With harmonic transition-state theory on RPBE//rev-vdW-DF2, we obtain for the reaction RuCl4* + AlCl3* → AlCl4* + RuCl3* on Al-terminated RuAl(100) (remark: close to its periodic image, so may depend on the cell's size) a log₁₀(k_1/s⁻¹), forward step, per site with θ = 1 for each adsorbed reactant, T = 200 °C of -1.3, a log₁₀(k_1/s⁻¹), forward step, per site with θ = 1 for each adsorbed reactant, T = 300 °C of 1.1 and a log₁₀(k_1/s⁻¹), forward step, per site with θ = 1 for each adsorbed reactant, T = 400 °C of 2.8.

Calculations on the gas-phase abstraction Pt(CH3)2(cod) + H → Pt(CH2)(CH3)(cod) + H2 (cod: 1,5-cyclooctadiene) with transition-state theory with Eckart tunneling on PBE0-D3(BJ)//ωB97X-D3(BJ) (remark: not checked against measurements) yield a log10 k_HPL at 100 °C (k in cm³/molecule/s) of -12.0, a log10 k_HPL at 200 °C (k in cm³/molecule/s) of -11.8, a log10 k_HPL at 300 °C (k in cm³/molecule/s) of -11.6 and a log10 k_HPL at 400 °C (k in cm³/molecule/s) of -11.4.

Calculations on the gas-phase reaction WCl5(SMe) → WCl5 + SMe with CCSD(T)//PBE0-D3(BJ) (remark: not checked against measurements; spin-orbit coupling is treated only roughly) yield a bond dissociation enthalpy, ΔH_298 of 140.8 kJ/mol.

Calculations on the gas-phase reaction Ru(EtCp)Me(CO)2 → RuMe(CO)2 + EtCp with ωB97M-V//PBE0-D3(BJ) (remark: not checked against measurements; unsure, as CCSD(T) disagrees) yield a bond dissociation enthalpy, ΔH_298 of 412.6 kJ/mol, a ΔG_rxn at 298 K and 1 bar of 344 kJ/mol, a ΔG_rxn at 500 K and 1 bar of 297 kJ/mol and a ΔG_rxn at 700 K and 1 bar of 251 kJ/mol.

Calculations on one vanadium atom on an unsupported 1H-TaS2 monolayer with a pair of sulfur vacancies stacked directly above one another in the two faces with r²SCAN+rVV10 on rev-vdW-DF2 geometries (remark: not checked against measurements; assumes that the spin changes freely; noisy, as this method makes the sheet falsely magnetic) yield an E_b for penetration through the sheet, from the landing site of 2.48 eV.

With ωB97X-D3(BJ), we obtain for gaseous RuH2(PF3)3⁺ (doublet, rearranged, cation of: dihydridotris(trifluorophosphine)ruthenium) a net atomic charge of ruthenium in the Hirshfeld scheme of 0.18 e, a Hirshfeld net atomic charge on each hydrogen of 0.06 e, an integrated spin density on the Ru atom (Hirshfeld partitioning) of 0.96 and a Hirshfeld spin density on each hydrogen atom of 0.00.

With ωB97M-V//PBE0-D3(BJ), we obtain for the gas-phase reaction Zr(OMe)3(SMe) → Zr(OMe)3 + SMe (remark: not checked against measurements) a bond dissociation enthalpy, ΔH_298 of 350.2 kJ/mol, a ΔG_rxn at 298 K and 1 bar of 300 kJ/mol, a ΔG_rxn at 500 K and 1 bar of 262 kJ/mol and a ΔG_rxn at 700 K and 1 bar of 223 kJ/mol.

With HSE06 on r²SCAN geometries, we obtain for a Zn atom (bonded to 5 O; 3.65 Å from the defect) at an O vacancy (charge 0; the missing O was bonded to 2 Ga and 2 Zn; nearest metals Ga at 1.5 Å, Ga at 1.6 Å, Zn at 2.5 Å, Zn at 3.3 Å and Zn at 3.6 Å) in amorphous InGaZnO4 of low density (5.24 g/cm³) (remark: such values missed their lab check; a learned potential made the glass) a ⁶⁷Zn C_Q of 8.5 MHz.

Calculations on an ordered monolayer of the phosphonic acid C4H11O3P (R-PO(OH)2 → RPO3* + H2, R = butyl) on bare Cu(100) (5.26 molecules per nm², 2 per cell) with rev-vdW-DF2 (remark: this kind of calculation missed its lab check; such tilts were far too large) yield a mean tilt angle θ of the tails relative to the surface normal of 36 deg.

With rev-vdW-DF2, we obtain for the Ir(CH2CHCH2)(CO)3* → Ir(CH2CHCH2)(CO)2* + CO* reaction on silicon-terminated IrSi(011) (axes b < a < c) (remark: this method puts whole depositions too far uphill) a surface reaction energy ΔE, each adsorbate in its own cell of -0.65 eV.

Calculations on Co diffusion by exchange with a vacancy in RuTi in Pm-3m (substitutional on the Ru site, paired with V_Ru) with optB86b-vdW on r²SCAN geometries yield a local magnetic moment on Co in the most stable configuration of 0.0 μB.

With DD-r²SCAN, we obtain for N on O's site next to interstitial F in α-quartz SiO2 in P3221 (in its lowest form at each charge) (remark: the supercell may bias an open shell's anisotropy; not checked against measurements) a slope of defect formation energy vs. (001) biaxial tensile strain, charge state +1, Fermi level at VBM of -32 meV/%, a rate of change of the formation energy with uniaxial-stress tensile strain along [100], q = +1, Fermi energy at the valence band edge, lowest value over orientations of -23 meV/% and a max. dE_f/dε over orientations (uniaxial stress ∥ [100], tensile ε > 0, q = +1, E_F = E_VBM) of -2 meV/%.

Calculations on SiH3(NEt2) adsorbed on hydroxylated monoclinic ZrO2(-111), with 4.5 bridging OH per nm² (not dissociated, surface concentration 0.75E14 cm-2) with r²SCAN+rVV10 (remark: a bond of the surface opens) yield a distortion energy of the surface on adsorption of 2.08 eV, an adsorbate contribution to the deformation energy of 3.38 eV, a ΔE_int of the deformed adsorbate and slab of -7.37 eV and a non-local van der Waals contribution to the adsorption energy of -0.62 eV.

Calculations on Cu_Ru at an edge ⟨a⟩ dislocation with a prismatic glide plane in Ru in P6_3/mmc (Burgers vector b = 1/3⟨11-20⟩, dislocation line ∥ [0001], glide plane (1-100), defect spacing along the line 8.5 Å) with PBEsol yield a Cu nearest-neighbour distance at the dislocation core of 2.39 Å, a Loewdin partial charge of the copper atom at the dislocation core of 0.58 e, a separation between the most favourable binding site and the centre of the dislocation core of 0.7 Å and a ΔV/V (Voronoi) of its most favorable site in the clean core of 3.6 %.

Calculations on the gas-phase reaction WOBr → WO + Br with ωB97M(2)//PBE0-D3(BJ) (remark: not checked against measurements; spin-orbit coupling is treated only roughly; a ground state's spin is unsure) yield a reaction enthalpy at 298 K of 379.4 kJ/mol.

With HSE06, we obtain for an interface-adjacent O vacancy in the Al2O3/In0.5Ga0.5As(001) heterostructure with a cation-terminated In0.5Ga0.5As surface (5.8 Å into the amorphous Al2O3 from interface 2, the lower cation-terminated (001) face of In0.5Ga0.5As against Al2O3, at a site bonded to 3 Al, Fermi level at the VBM of In0.5Ga0.5As, against O2 molecules) (remark: one site in one model; not converged with the cell's size; not checked against measurements) an E_form(q = +1) of 5.74 eV.

Calculations on the reaction NH3(g) → NH2* + H* (dissociative adsorption) at the two atoms of one dimer (bare Si and bare Si) on clean silicon (001) surface with a 2×1 reconstruction (periodic surface cell, 2.36 nm²) with HSE06-D3(BJ)//r²SCAN+rVV10 (remark: not checked against measurements) yield an adsorption energy before reaction (negative if bound) of -1.65 eV and a reaction energy relative to the separated reactants of -2.25 eV.

Calculations on an O atom (bonded to 2 In, 1 Ga and 1 Zn; 2.50 Å from the defect) at an O vacancy holding one H (charge -1; as H on metal; the missing O was bonded to 2 In and 2 Zn; nearest metals Zn at 2.0 Å, In at 2.3 Å, In at 2.4 Å, Ga at 2.5 Å and Zn at 2.6 Å) in amorphous In-Ga-Zn oxide (In:Ga:Zn = 3:1:1) with r²SCAN (remark: not checked against measurements; a learned potential made the glass; it may ionize in a larger cell; metals trap two of the electrons, and in HSE06 such forms are almost never as stable as charge +1; without the cell's charged background, about 0.2 eV higher per unit of positive charge; with the core hole its sign may differ) yield a ΔE_B(O 1s, initial state) with respect to the pristine-film O average of 0.39 eV and an O 1s binding energy shift in the initial-state approximation, relative to the same atom without the defect of 0.26 eV.

Calculations on the reaction O-H* + Si(nPr)Cl3 → O-Si(nPr)Cl2* + HCl (first ligand exchange) on hydroxylated (0001) surface of α-Al2O3 with a bridging OH density of 15.3 nm⁻² (periodic surface cell, 1.37 nm²) with r²SCAN+rVV10 (remark: this method missed its lab check on barriers) yield an activation barrier relative to the adsorbed state of 1.19 eV, an E_TS − E(separated reactants) of 0.50 eV, an activation energy of the reverse reaction starting from an intermediate of 1.31 eV and an energetic span of the reaction path, desorption included (largest rise from any state to a later one) of 1.19 eV.

With PBEsol, we obtain for Ni substituting for Al at the Σ5 (210)[001] symmetric tilt grain boundary in L12 Al3Sc (0.89 solute atoms per nm²) (remark: not checked against measurements) a segregation energy relative to the equivalent site in bulk Al3Sc (negative if bound), most stable site of -0.91 eV.

With DD-RSH-CAM, we obtain for the Co_Si defect in ordered Ge0.25Si0.75 in P-4m2 (ordered alloy, Wyckoff position 1c coordinated by 4 Si atoms at 2.36 Å on average) (remark: this method missed its lab check on levels) a PL band width W(300 K) for electron capture by the 0 state of 0.18 eV.

With PBEsol, we obtain for orthorhombic Pca21 HfO2 in which Ce occupies 12.5% of the cation sites as a cluster of neighbouring dopants (stress-free conditions, Hf28Ce4O64 computational cell, concerted polarization reversal of the whole cell via the tetragonal state) (remark: the same calculation in r2SCAN+rVV10 missed its lab check; real films switch at far lower fields) an ideal coercive field from the steepest point of the switching energy profile, forward of 13.4 MV/cm and a backward intrinsic coercive field (maximum-slope estimate from the switching path) of 13.4 MV/cm.

Calculations on the reactant complex of the gas-phase ligand exchange Rh(MeCp)(chd) + AlH3 → RhH(chd) + AlH2(MeCp) (singlet; chd: 1,3-cyclohexadiene) with ωB97M-V//ωB97X-D3(BJ) (remark: not checked against measurements) yield an enthalpy relative to the separated reactants at 298 K of -50.8 kJ/mol.

Calculations on the migration of a lattice Si atom into a neighboring V_Si site in ZrSi in Cmcm (jump distance 2.44 Å, fractional displacement (0, -0.16, -0.5)) with PBEsol (remark: not checked against measurements) yield a migration energy E_m of 0.70 eV.

Calculations on the Fe_Ga defect in monoclinic Ga2O3 (charge 0, spin 5/2, on the Ga site with 6 O at a mean 2.00 Å, about Cs symmetry, nucleus: Ga with 6 O at 1.94 to 2.07 Å, 3.05 Å from the atom with the most spin, mean of 2 alike) with PBEsol on HSE06 geometries yield a ⁶⁹Ga nuclear quadrupole coupling eQV_zz/h of 8.64 MHz and a Voronoi spin population of the atom of 0.005 electrons.

With transition-state theory on rev-vdW-DF2//r²SCAN+rVV10, we obtain for the reaction HfCp(NMe2)3 → C11H22HfN3* + H* (by C-H scission; HfCp(NMe2)3 = (cyclopentadienyl)tris(dimethylamido)hafnium) at a full inhibitor layer of (dimethylamino)trimethylsilane (bound by SiMe3(NMe2) → SiC5H14N* + ½ H2; 2.0 per nm²) on clean (110) facet of W (in-plane cell area 1.48 nm², pressure of the gas 10 Pa) (remark: not checked against measurements; the inhibitors move aside, over an unknown barrier; with estimated vibrations) an Arrhenius activation energy referenced to the adsorbed state at 250 °C of 1.14 eV, a log10 of the rate constant from the adsorbed state in s⁻¹ at 250 °C of -2.8, a log10 of the rate constant of the reverse reaction in s⁻¹ at 250 °C of 4.3 and a log10 of the probability of reaction per gas-surface collision at 250 °C of -17.2.

With PBEsol, we obtain for Bi_5/c-TaN(100) (clean surface, distorted cubic substrate) (most stable isomer not lying flat on the surface) (remark: a soft, vacancy-free slab, unlike the real crystal) a closest Bi···Bi contact within the cluster of 2.97 Å, a shortest bond length to surface N of 2.79 Å, a total Bader charge of the cluster of -0.61 e, a cluster net spin magnetic moment from Hirshfeld analysis of 0.0 μB and a cluster–substrate binding energy excluding the relaxation of the detached cluster (positive = bound) of 6.82 eV.

Calculations on F⁻ formation via the gas-phase ion-pair process AlF + e → F⁻ + Al⁺ + e with PBE0-D3(BJ)//ωB97X-D3(BJ) (remark: not checked against measurements) yield a thermochemical threshold at 0 K of 9.57 eV.

Calculations on HfO2 in the centrosymmetric, antipolar orthorhombic Pbca structure (lattice-matched to the polar phase's (011) plane under 0% biaxial strain, in its own preferred orientation by energy) with r²SCAN (remark: not checked against measurements) yield a shortest lattice parameter of the pseudocubic cell of 5.004 Å, a median of the three pseudocubic lattice parameters of 5.063 Å and a largest pseudocubic lattice parameter of 5.247 Å.

Calculations on the removal of one surface atom as GeF2(g) on initially clean Ge(100)-p(2×2) with buckled dimers after adsorption of 6.3 F atoms per nm² (1.28 nm^2 surface supercell) with RPBE//r²SCAN+rVV10 (remark: not checked against measurements; an upper bound) yield an E_removal (easiest site found, any ligands from the surface) of 1.34 eV.

With ωB97M(2)//PBE0-D3(BJ), we obtain for the gas-phase reaction Hf(NMe2)3(OSiMe3) → Hf(NMe2)3 + OSiMe3 (remark: not checked against measurements) a bond dissociation enthalpy, ΔH_298 of 593.6 kJ/mol.

Calculations on the gas-phase dissociative electron attachment e⁻ + AlH(NHMe) → Al(NHMe) + H⁻ with ωB97M-V//ωB97X-D3(BJ) (remark: not checked against measurements) yield a thermochemical threshold at 0 K of 0.88 eV.